Q: What does r2SCAN+rVV10 with HSE06 band edges give for Ibam SiS2(010) on F-43m GaAs(100)?
A: The valence offset (film less substrate) is -2.74 eV and the conduction offset (film less substrate) is -0.166 eV.

Task: estimate the r2SCAN+rVV10 with HSE06 band edges result for CaF2 (110) grown on SiGe (110), coincidence cell 2.
Answer: valence offset (film less substrate) -5.78 eV and conduction offset (film less substrate) 2.71 eV

Q: What does r2SCAN+rVV10 with HSE06 band edges give for NaI (100) grown on BaSiO3 (001)?
A: The valence offset (film less substrate) is 1.72 eV and the conduction offset (film less substrate) is -0.272 eV.

Task: estimate the r2SCAN+rVV10 with HSE06 band edges result for La4Ti3O12 (10-14) grown on BaSrTi2O6 (110) [perovskite (100)].
Answer: valence offset (film less substrate) -0.0844 eV and conduction offset (film less substrate) 1.11 eV

Q: What does r2SCAN+rVV10 with HSE06 band edges give for WSe2 (0001) grown on BeSe (110)?
A: The valence offset (film less substrate) is 1.33 eV and the conduction offset (film less substrate) is -0.591 eV.

Q: What does r2SCAN+rVV10 with HSE06 band edges give for YOF (0001) grown on YCuS2 (001)?
A: The valence offset (film less substrate) is -1.34 eV and the conduction offset (film less substrate) is 2.66 eV.

Task: estimate the r2SCAN+rVV10 with HSE06 band edges result for Xe (110) grown on cubic CdSe (110).
Answer: valence offset (film less substrate) -2.30 eV and conduction offset (film less substrate) 3.28 eV

Q: What does r2SCAN+rVV10 with HSE06 band edges give for InGaAs2 (100) [zincblende (110)] grown on Mg3Sb2 (0001)?
A: The valence offset (film less substrate) is -0.0116 eV and the conduction offset (film less substrate) is 0.0299 eV.

Task: estimate the r2SCAN+rVV10 with HSE06 band edges result for Mg2Si (111) grown on Ge (111).
Answer: valence offset (film less substrate) -0.599 eV and conduction offset (film less substrate) -0.732 eV

Task: estimate the r2SCAN+rVV10 with HSE06 band edges result for F-43m ZnSe(110) on Fm-3m CeO2(110).
Answer: valence offset (film less substrate) 2.26 eV and conduction offset (film less substrate) 1.13 eV

Task: estimate the r2SCAN+rVV10 with HSE06 band edges result for tetragonal GeO2 (100) grown on TiO2 (100) [P42/mnm].
Answer: valence offset (film less substrate) -0.181 eV and conduction offset (film less substrate) 0.194 eV

Q: What does r2SCAN+rVV10 with HSE06 band edges give for SiO2 (100) [P41212] grown on Zn3Mo2O9 (001), coincidence cell 3?
A: The valence offset (film less substrate) is -0.782 eV and the conduction offset (film less substrate) is 2.37 eV.